Simulation summary

PoRa3Se2 in P-3m1 was studied in r2SCAN + spin-orbit coupling, where its valence-band spin splitting equals 0.00 meV, its linear spin-splitting coefficient for holes equals 0.00 eV Å, its conduction-band spin splitting equals 0.00 meV and its CB spin-splitting coefficient α equals 0.00 eV Å.
Br2H2I2Zr in C2/m was studied in r2SCAN + spin-orbit coupling, where its valence-band spin splitting equals 0.00 meV, its linear spin-splitting coefficient for holes equals 0.00 eV Å, its conduction-band spin splitting equals 0.00 meV and its CB spin-splitting coefficient α equals 0.00 eV Å.
KRbSSe in P3m1 was studied in r2SCAN + spin-orbit coupling, where its valence-band spin splitting equals 0.00 meV and its conduction-band spin splitting equals 1 meV.
Cl6CsYZn in P312 was studied in r2SCAN + spin-orbit coupling, where its valence-band spin splitting equals 12 meV, its linear spin-splitting coefficient for holes equals 0.10 eV Å and its conduction-band spin splitting equals 0.00 meV.
C20H26N10O14 in P-1 was studied in r2SCAN + spin-orbit coupling, where its valence-band spin splitting equals 0.00 meV, its linear spin-splitting coefficient for holes equals 0.00 eV Å, its conduction-band spin splitting equals 0.00 meV and its CB spin-splitting coefficient α equals 0.00 eV Å.
graphitic zinc(II) oxide was studied in r2SCAN + spin-orbit coupling, where its valence-band spin splitting equals 0.00 meV, its linear spin-splitting coefficient for holes equals 0.00 eV Å, its conduction-band spin splitting equals 0.00 meV and its CB spin-splitting coefficient α equals 0.00 eV Å.
NaSScSe in R3m was studied in r2SCAN + spin-orbit coupling, where its valence-band spin splitting equals 0.00 meV and its conduction-band spin splitting equals 0.00 meV.
Cs3Nb5O14 in P31m was studied in r2SCAN + spin-orbit coupling, where its valence-band spin splitting equals 0.00 meV and its conduction-band spin splitting equals 0.00 meV.
Within r2SCAN + spin-orbit coupling, skutterudite Co2Ge3S3 in R-3 is found to have a valence-band spin splitting of 0.00 meV, a linear spin-splitting coefficient for holes of 0.00 eV Å, a conduction-band spin splitting of 0.00 meV and a CB spin-splitting coefficient α of 0.00 eV Å.
C7H11NO3S in Cc was studied in r2SCAN + spin-orbit coupling, where its valence-band spin splitting equals 0.00 meV and its conduction-band spin splitting equals 0.00 meV.
CsScSe4 in P4/nbm was studied in r2SCAN + spin-orbit coupling, where its valence-band spin splitting equals 0.00 meV, its linear spin-splitting coefficient for holes equals 0.00 eV Å, its conduction-band spin splitting equals 0.00 meV and its CB spin-splitting coefficient α equals 0.00 eV Å.
Within r2SCAN + spin-orbit coupling, sodium aluminum tungstate in C2/c is found to have a valence-band spin splitting of 0.00 meV, a linear spin-splitting coefficient for holes of 0.00 eV Å, a conduction-band spin splitting of 0.00 meV and a CB spin-splitting coefficient α of 0.00 eV Å.